Compound, Space group, Case, Theory, Work function [eV]
TiCo₂Si, -, "(110)-cut slab, about 8 Å thick, with Ni for the outermost Co", DFT-r2SCAN, 4.42
Na2TiNi2S4, C2/m, "(010) surface, 7.0 Å film", DFT-PBEsol, 4.60
hexagonal FeGa₂Al₆(101̄0) surface, "P6̄2m, hexagonal", 12.1 Å film, WC, 4.27
CaScSb, I4/mmm, "(100) surface, 4.5 Å film", DFT-PBEsol, 3.07
tetragonal NbNi(1 1 0) surface, "P4/mmm, tetragonal", 7.6 Å film, optB88-vdW, 4.45
trigonal HfNi₃Zn₂(101̄0) surface, "P3̄m1, trigonal", 7.2 Å film, DFT-r2SCAN, 3.97
hexagonal Mn₂Ge(101̄0) surface, "P6₃/mmc, hexagonal", 10.7 Å film, DFT-PBEsol, 4.31
Zr3As2, -, "(001) film, about 10 Å thick", HLE17, 4.38
rhombohedral MgPdF₆(101̄0) surface, "R3̄, rhombohedral", 7.2 Å film, DFT-r2SCAN, 8.99
CaPdAgSi₂, -, "(100)-cut slab, about 10 Å thick, with Cu for the outermost Ag", DFT-HSE06, 4.09
Au2SnSb, R-3m, "(11-20) surface, 8.1 Å film", DFT-r2SCAN, 4.59
tetragonal Ni₂CuAl(1 0 0) surface, "I4̄m2, tetragonal", 5.3 Å film, DFT-PBEsol, 4.71